Calculated properties

zincblende InSb in F-43m, Zn_In, substituted fraction x = 1/16 by LDA (remark: doubtful: it includes the strain energy of another functional's geometry) -> substitution energy 0.52 eV
Ni2In3 in P-3m1, Er substituting for In (11-fold site), 1 in 18 by PBEsol -> substitution energy -0.17 eV
CaGe2P2 in R-3m, Sb_Ge, substituted fraction x = 1/14 by rVV10 -> substitution energy 0.87 eV
stannite-type Cu2HgSe4Sn, Cd_Cu, substituted fraction x = 1/8 by r2SCAN -> substitution energy -0.22 eV
ScInGaN3 in C2/m, Sn substituting for Ga (site 1 of 2), 1 in 4 by LDA (remark: doubtful: it includes the strain energy of another functional's geometry) -> substitution energy 1.69 eV
GeS2 in P4_2/nmc, Rh_Ge, substituted fraction x = 1/8 by r2SCAN+D3(BJ) (remark: doubtful) -> substitution energy 2.02 eV
D03 Fe3Ga, Zr_Fe (next to 8 Fe), substituted fraction x = 1/24 by r2SCAN -> substitution energy 0.58 eV
LaPd5P in P4/mmm, Ba substituting for La, 1 in 4 by vdW-DF2 -> substitution energy 1.58 eV